Simulation summary

Calculations on the dissociation of cyclo[CH(CH₃)CH₂CH₂CH₂CH₂]* into cyclo[C(CH₃)CH₂CH₂CH₂CH₂]* and H* on the Si-terminated PtSi(011) surface (axes b < a < c) with r2SCAN+rVV10//rev-vdW-DF2 (remark: the same calculation in rev-vdW-DF2 missed its lab check; further bonds break past the saddle) yield a barrier height from the adsorbed reactant to the transition state of 0.93 eV and an apparent activation barrier, referenced to the gas-phase reactant of 0.36 eV.